Simulation summary

According to PBE, MoW₂TaSe₈ in P-6m2 (remark: doubtful: it includes the strain energy of another functional's geometry) has a formation energy of -0.62 eV per atom. At the PBE+D3(BJ) level, CdZn4STe4 in Imm2 (remark: doubtful: it includes the strain energy of another functional's geometry) shows a formation energy of -0.44 eV per atom. At the PBE+D3(BJ) level, Re2SSe3 in P3m1 shows a formation energy of -0.18 eV per atom. According to PBE, Ga₃CoZr₅ in P6₃/mcm has a formation energy of -0.47 eV per atom. According to PBE+U, Sn₂CoNa₂O₆ in Fdd2 has a formation energy of -1.81 eV per atom. At the PBEsol level, Zr₂BaSrO₆ in Pmm2 shows a formation energy of -3.38 eV per atom. At the LDA level, Pt₃TeSe₅ in P3m1 shows a formation energy of -0.33 eV per atom. According to PBEsol, La2NiSiO6 in P4/mmm (remark: not the ground state) has a formation energy of -2.78 eV per atom. At the PET-OMat-S (machine-learned potential) level, Fe₂LuB₂C in I4/mmm shows a formation energy of -0.41 eV per atom. At the PBE level, ordered Ga₀.₂₅Sc₀.₇₅N in Imma shows a formation energy of -1.39 eV per atom. According to RPBE, CdAgPO4 in Cmcm (remark: doubtful: it includes the strain energy of another functional's geometry) has a formation energy of -1.29 eV per atom. According to PBE, ordered CdS₀.₈Se₀.₂ in R3m has a formation energy of -0.63 eV per atom.